Simulation summary

Compound; Case; Method; Remark; Relaxation volume (charge -1, Fermi level at the valence band top) [Å³]; Relaxation volume (charge -1, Fermi level at the conduction band bottom) [Å³]
ferroelectric orthorhombic hafnium dioxide; tantalum-aluminum pair (TaHf–AlHf), in its lowest form at each charge; DD-r2SCAN; not checked against measurements; -3.4; -5.2